Calculated properties

[DFT-r2SCAN] amorphous InGaZnO4 of low density (4.75 g/cm³), In atom (bonded to 5 O at 2.03 to 2.30 Å), defect-free, quenched sample 8 (remark: such values missed their lab check, which had only other elements; a learned potential made the glass): quadrupole coupling constant C_Q of ¹¹⁵In = -179 MHz, EFG asymmetry parameter η = 0.75